Computed values

cubic GaAs(110) covered by cubic Li2Te(111), coincidence cell 2 by r2SCAN+rVV10 with HSE06 band edges → valence band discontinuity ΔEv (positive if higher in Li2Te) -0.273 eV, conduction band discontinuity ΔEc (positive if higher in Li2Te) 1.34 eV
P213 RuSi(100) on Fm-3m NaH(100) by r2SCAN+rVV10 with HSE06 band edges → valence band discontinuity ΔEv (positive if higher in RuSi) 2.19 eV, conduction band discontinuity ΔEc (positive if higher in RuSi) -2.01 eV
cubic LiCl(100) covered by hexagonal InN(10-10) by r2SCAN+rVV10 with HSE06 band edges → valence band discontinuity ΔEv (positive if higher in InN) 1.79 eV, conduction band discontinuity ΔEc (positive if higher in InN) -5.42 eV
tetragonal CuInSe2(110) covered by cubic Ag2O(110) by r2SCAN+rVV10 with HSE06 band edges → valence band discontinuity ΔEv (positive if higher in Ag2O) -0.243 eV, conduction band discontinuity ΔEc (positive if higher in Ag2O) 0.0459 eV
PbFCl-type BaHCl(101) covered by monoclinic CuNbO3(021) by r2SCAN+rVV10 with HSE06 band edges → valence band discontinuity ΔEv (positive if higher in CuNbO3) 0.994 eV, conduction band discontinuity ΔEc (positive if higher in CuNbO3) -1.20 eV
R-3m NaTmS2(10-14) on Ia-3 La2O3(110) by r2SCAN+rVV10 with HSE06 band edges (remark: 4f levels left out) → valence band discontinuity ΔEv (positive if higher in NaTmS2) 1.55 eV, conduction band discontinuity ΔEc (positive if higher in NaTmS2) -0.189 eV
P4/nmm CaHCl(001) on C2/c Bi2Ti4O11(100) by r2SCAN+rVV10 with HSE06 band edges → valence band discontinuity ΔEv (positive if higher in CaHCl) 0.512 eV, conduction band discontinuity ΔEc (positive if higher in CaHCl) 1.88 eV
hexagonal MoSe2(0001) covered by orthorhombic LiC(112), coincidence cell 2 by r2SCAN+rVV10 with HSE06 band edges → valence band discontinuity ΔEv (positive if higher in LiC) -1.58 eV, conduction band discontinuity ΔEc (positive if higher in LiC) 1.66 eV
Cmcm Sr2Ta2O7(010) on C2/m Gd3BiO3(100) by r2SCAN+rVV10 with HSE06 band edges (remark: 4f levels left out) → valence band discontinuity ΔEv (positive if higher in Sr2Ta2O7) -4.81 eV, conduction band discontinuity ΔEc (positive if higher in Sr2Ta2O7) -1.07 eV
F-43m BP(110) on Pm-3m CsHgF3(110) by r2SCAN+rVV10 with HSE06 band edges → valence band discontinuity ΔEv (positive if higher in BP) 1.21 eV, conduction band discontinuity ΔEc (positive if higher in BP) 0.827 eV
cubic Ge(111) covered by hexagonal InN(10-10) by r2SCAN+rVV10 with HSE06 band edges → valence band discontinuity ΔEv (positive if higher in InN) -1.20 eV, conduction band discontinuity ΔEc (positive if higher in InN) -1.18 eV
Pnma SnSe(100) on P42/mnm SnO2(101), fit 3 by r2SCAN+rVV10 with HSE06 band edges → valence band discontinuity ΔEv (positive if higher in SnSe) 2.54 eV, conduction band discontinuity ΔEc (positive if higher in SnSe) 0.672 eV